First-principles data

SiC (F-43m, no. 216), P_C at the C core of the 30° Shockley partial dislocation, Burgers vector 1/6⟨112⟩, line along ⟨110⟩, glide plane (111), core structure: glide set, with its core atoms paired along the line, one defect per 12.3 Å of line by HSE06 on r²SCAN geometries (remark: the same calculation in r2SCAN missed its lab check in Si) → binding energy to the dislocation (positive if they attract, Fermi level 0.53 eV above the valence band) 1.24 eV, binding energy to the dislocation (positive if they attract, Fermi level 2.23 eV above the valence band) 1.24 eV
Si (Fd-3m, no. 227), Ar_i at the interstitial-type Frank partial, Burgers vector 1/3⟨111⟩, line along ⟨110⟩, fault plane (111), core structure: 5/7 ring, with every atom fourfold, one defect per 15.4 Å of line by dielectric-dependent r²SCAN hybrid on r²SCAN geometries (remark: the same calculation in r2SCAN missed its lab check) → binding energy to the dislocation (positive if they attract, charge 0) 3.14 eV
Ge (Fd-3m, no. 227), In_Ge at the 30° Shockley partial, Burgers vector 1/6⟨112⟩, line along ⟨110⟩, glide plane (111), core structure: glide set, with its core atoms paired along the line, one defect per 16.1 Å of line by HSE06 on r²SCAN geometries (remark: the same calculation in r2SCAN missed its lab check in Si; an electronic state is unsure) → binding energy to the dislocation (positive if they attract, Fermi level 0.11 eV above the valence band) 0.43 eV, binding energy to the dislocation (positive if they attract, Fermi level 0.61 eV above the valence band) 0.43 eV
GaAs (F-43m, no. 216), Zn on Ga's site at the As core of the perfect 60° dislocation, Burgers vector 1/2⟨110⟩, line along ⟨110⟩, glide plane (111), core structure: glide set, with a 5/7 ring and a single period, one defect per 16.0 Å of line by dielectric-dependent r²SCAN hybrid on r²SCAN geometries (remark: the same calculation in r2SCAN missed its lab check in Si; includes the potential of a charged line, which depends on the cell) → binding energy to the dislocation (positive if they attract, charge -1) 0.29 eV
GaN (P6$_{3}$mc, no. 186), Se_N at an (a+c)-type threading mixed dislocation, Burgers vector 1/3⟨11-23⟩, line along [0001], glide plane (1-100), lowest core structure found, one defect per 10.4 Å of line by HSE06 on r²SCAN geometries (remark: the same calculation in r2SCAN missed its lab check in Si; may not be converged with the cell's size; the clean core glided as it trapped holes) → binding energy to the dislocation (positive if they attract, Fermi level 1 eV above the valence band) 2.66 eV, binding energy to the dislocation (positive if they attract, Fermi level 2.79 eV above the valence band) 4.37 eV